Calculated properties

- gaseous C5Me5, name: pentamethylcyclopentadienyl radical: ωB97M-V//ωB97X-D3(BJ) C(2p) character of the hole left by vertical ionisation 89 %, H(1s) character of the hole left by vertical ionisation 10 %, RMS radius of the orbital vacated by vertical ionization 1.9 Å
- gaseous PhOMe, name: anisole: ωB97M-V//ωB97X-D3(BJ) C(2p) character of the hole left by vertical ionisation 75 %, O(2p) character of the hole left by vertical ionisation 21 %, RMS radius of the orbital vacated by vertical ionization 2.0 Å
- gaseous c-C6H12, name: cyclohexane: ωB97M-V//ωB97X-D3(BJ) C(2p) character of the hole left by vertical ionisation 73 %, H(1s) character of the hole left by vertical ionisation 26 %, RMS radius of the orbital vacated by vertical ionization 2.0 Å
- gaseous PhNHMe, name: N-methylaniline: ωB97M-V//ωB97X-D3(BJ) C(2p) character of the hole left by vertical ionisation 61 %, N(2p) character of the hole left by vertical ionisation 33 %, RMS radius of the orbital vacated by vertical ionization 2.1 Å
- gaseous BMe3(NCMe), name: (acetonitrile)trimethylboron: ωB97M-V//ωB97X-D3(BJ) C(2p) character of the hole left by vertical ionisation 65 %, B(2p) character of the hole left by vertical ionisation 16 %, H(1s) character of the hole left by vertical ionisation 14 %, RMS radius of the orbital vacated by vertical ionization 1.8 Å
- gaseous ZrF4(C2H4), name: (ethylene)tetrafluorozirconium: ωB97M-V//ωB97X-D3(BJ) C(2p) character of the hole left by vertical ionisation 85 %, F(2p) character of the hole left by vertical ionisation 10 %, ionized-orbital character not attributable to occupied free-atom shells (vertical ionization) 4 %, RMS radius of the orbital vacated by vertical ionization 1.6 Å
- gaseous 4-MeC6H4NH2, name: 4-methylaniline: ωB97M-V//ωB97X-D3(BJ) C(2p) character of the hole left by vertical ionisation 70 %, N(2p) character of the hole left by vertical ionisation 25 %, RMS radius of the orbital vacated by vertical ionization 2.1 Å
- gaseous Ru(chd)(CO)3, name: tricarbonyl(1,3-cyclohexadiene)ruthenium: ωB97M-V//ωB97X-D3(BJ) C(2p) character of the hole left by vertical ionisation 46 %, Ru(4d) character of the hole left by vertical ionisation 33 %, C(2s) character of the hole left by vertical ionisation 9 %, O(2p) character of the hole left by vertical ionisation 6 %, RMS radius of the orbital vacated by vertical ionization 1.9 Å
- gaseous In(dmp), name: (3-dimethylaminopropyl)indium: ωB97M-V//ωB97X-D3(BJ) C(2p) character of the hole left by vertical ionisation 33 %, In(5p) character of the hole left by vertical ionisation 28 %, In(5s) character of the hole left by vertical ionisation 26 %, C(2s) character of the hole left by vertical ionisation 4 %, ionized-orbital character not attributable to occupied free-atom shells (vertical ionization) 4 %, RMS radius of the orbital vacated by vertical ionization 2.1 Å
- gaseous YCp3, name: tris(cyclopentadienyl)yttrium: ωB97M-V//ωB97X-D3(BJ) C(2p) character of the hole left by vertical ionisation 98 %, RMS radius of the orbital vacated by vertical ionization 2.9 Å
- gaseous AlMe2(OMe), name: methoxodimethylaluminium: ωB97M-V//ωB97X-D3(BJ) C(2p) character of the hole left by vertical ionisation 61 %, O(2p) character of the hole left by vertical ionisation 21 %, H(1s) character of the hole left by vertical ionisation 6 %, Al(3p) character of the hole left by vertical ionisation 4 %, RMS radius of the orbital vacated by vertical ionization 2.1 Å
- gaseous BMe2(iPr), name: isopropyldimethylborane: ωB97M-V//ωB97X-D3(BJ) C(2p) character of the hole left by vertical ionisation 60 %, H(1s) character of the hole left by vertical ionisation 20 %, B(2p) character of the hole left by vertical ionisation 16 %, RMS radius of the orbital vacated by vertical ionization 1.9 Å
- gaseous MgMeCl, name: chloro(methyl)magnesium: ωB97M-V//ωB97X-D3(BJ) C(2p) character of the hole left by vertical ionisation 74 %, Cl(3p) character of the hole left by vertical ionisation 10 %, Mg(3s) character of the hole left by vertical ionisation 7 %, RMS radius of the orbital vacated by vertical ionization 1.7 Å
- gaseous Al(C5Me5)Me2, name: dimethyl(pentamethylcyclopentadienyl)aluminium: ωB97M-V//ωB97X-D3(BJ) C(2p) character of the hole left by vertical ionisation 88 %, H(1s) character of the hole left by vertical ionisation 8 %, RMS radius of the orbital vacated by vertical ionization 2.2 Å
- gaseous ZnMe2(py), name: dimethyl(pyridine)zinc: ωB97M-V//ωB97X-D3(BJ) C(2p) character of the hole left by vertical ionisation 86 %, C(2s) character of the hole left by vertical ionisation 7 %, ionized-orbital character not attributable to occupied free-atom shells (vertical ionization) 4 %, RMS radius of the orbital vacated by vertical ionization 2.0 Å
- gaseous ZnMe(tBu), name: (tert-butyl)(methyl)zinc: ωB97M-V//ωB97X-D3(BJ) C(2p) character of the hole left by vertical ionisation 70 %, H(1s) character of the hole left by vertical ionisation 16 %, C(2s) character of the hole left by vertical ionisation 5 %, Zn(4s) character of the hole left by vertical ionisation 4 %, ionized-orbital character not attributable to occupied free-atom shells (vertical ionization) 4 %, RMS radius of the orbital vacated by vertical ionization 2.1 Å
- gaseous nBu, name: butyl radical: ωB97M-V//ωB97X-D3(BJ) C(2p) character of the hole left by vertical ionisation 88 %, H(1s) character of the hole left by vertical ionisation 11 %, RMS radius of the orbital vacated by vertical ionization 1.4 Å
- gaseous CrO2HEt, name: ethylhydridodioxochromium: ωB97M-V//ωB97X-D3(BJ) C(2p) character of the hole left by vertical ionisation 49 %, Cr(3d) character of the hole left by vertical ionisation 25 %, O(2p) character of the hole left by vertical ionisation 15 %, H(1s) character of the hole left by vertical ionisation 7 %, RMS radius of the orbital vacated by vertical ionization 1.6 Å
- gaseous C3H6, name: propene: ωB97M-V//ωB97X-D3(BJ) C(2p) character of the hole left by vertical ionisation 90 %, H(1s) character of the hole left by vertical ionisation 7 %, RMS radius of the orbital vacated by vertical ionization 1.4 Å
- gaseous HfCp2(OMe)2, name: bis(cyclopentadienyl)dimethoxohafnium: ωB97M-V//ωB97X-D3(BJ) C(2p) character of the hole left by vertical ionisation 78 %, O(2p) character of the hole left by vertical ionisation 14 %, Hf(5d) character of the hole left by vertical ionisation 4 %, RMS radius of the orbital vacated by vertical ionization 2.6 Å
- gaseous Cu(CO)3, name: tricarbonylcopper: ωB97M-V//ωB97X-D3(BJ) C(2p) character of the hole left by vertical ionisation 62 %, O(2p) character of the hole left by vertical ionisation 24 %, ionized-orbital character not attributable to occupied free-atom shells (vertical ionization) 14 %, RMS radius of the orbital vacated by vertical ionization 2.2 Å
- gaseous InEtCl2, name: dichloro(ethyl)indium: ωB97M-V//ωB97X-D3(BJ) C(2p) character of the hole left by vertical ionisation 46 %, Cl(3p) character of the hole left by vertical ionisation 33 %, H(1s) character of the hole left by vertical ionisation 9 %, In(5s) character of the hole left by vertical ionisation 5 %, RMS radius of the orbital vacated by vertical ionization 2.3 Å
- gaseous InMe3, name: trimethylindium (TMIn): ωB97M-V//ωB97X-D3(BJ) C(2p) character of the hole left by vertical ionisation 76 %, In(5p) character of the hole left by vertical ionisation 11 %, H(1s) character of the hole left by vertical ionisation 6 %, C(2s) character of the hole left by vertical ionisation 4 %, RMS radius of the orbital vacated by vertical ionization 2.0 Å
- gaseous SnMe2(OH)2, name: dihydroxodimethyltin: ωB97M-V//ωB97X-D3(BJ) C(2p) character of the hole left by vertical ionisation 50 %, O(2p) character of the hole left by vertical ionisation 32 %, Sn(5p) character of the hole left by vertical ionisation 7 %, H(1s) character of the hole left by vertical ionisation 4 %, RMS radius of the orbital vacated by vertical ionization 2.1 Å